First-principles data

Within ωB97X-D3(BJ), gaseous HfCpH3⁻ (doublet, anion of: (cyclopentadienyl)trihydridohafnium) is found to have a ZPE of 2.668 eV.

gaseous MoBr(CO)4⁻ (singlet, anion of: bromotetracarbonylmolybdenum) was studied in ωB97X-D3(BJ), where its ZPE equals 0.925 eV.